Calculated properties

r²SCAN gives Na3Ag2HP4O14 (P-1) an E_f of -1.95 eV/atom.
r2SCAN+rVV10 gives C5H6N3NaO7 (P2_1/m) a 1s-projected electron count per H site in the occupied bands of 0.4 and a H 1s-band center vs. VBM (occupied states) of -6.13 eV.
r²SCAN gives NpCr2Si2 (I4/mmm) an avg. Bader vol. (Np) of 20.7 Å^3, an avg. Bader vol. (Cr) of 12.9 Å^3 and an avg. Bader vol. (Si) of 19.1 Å^3.
r²SCAN predicts that Mn2CoGe (P4/mmm) has an ωp of 4.99 eV, a vF,rms of 6.72 ×10⁵ m/s, an interconnect figure of merit ρλ of 14.2 ×10⁻¹⁶ Ω m², a smallest principal plasma frequency of 4.80 eV, a largest principal plasma frequency of 5.34 eV and a resistivity scaling figure of merit ρλ for the best axis of 12.4 ×10⁻¹⁶ Ω m².
r²SCAN gives U3Fe2Si7 (Cmmm) a C11 of 274 GPa, a C12 of 74.7 GPa, a C13 of 53.1 GPa, a C22 of 256 GPa, a C23 of 63.8 GPa and a C33 of 242 GPa.
r2SCAN+rVV10 gives Ca2Sb (P4/nmm) an interband part of Im ε(ω) at a photon energy of 0.5 eV of 0.39, an interband part of Im ε(ω) at a photon energy of 0.75 eV of 1.3, an interband part of Im ε(ω) at a photon energy of 1 eV of 3.6, an interband part of Im ε(ω) at a photon energy of 1.25 eV of 6.2, an interband part of Im ε(ω) at a photon energy of 1.5 eV of 4.7 and an interband part of Im ε(ω) at a photon energy of 2 eV of 5.3.
r2SCAN+U+rVV10 predicts that Rb2CuHgBr6 (P2_1/c) has a Bader partial charge averaged over Rb sites of 0.87 e, a Bader partial charge averaged over Cu sites of 0.79 e, a Bader partial charge averaged over Hg sites of 0.71 e and a Bader partial charge averaged over Br sites of -0.54 e.
HSE predicts that CdH2Cl2 (C2/m) has a theoretical minimum vertical gap between the valence and conduction bands of 5.51 eV and a theoretical band gap in the presence of spin-orbit coupling of 5.49 eV.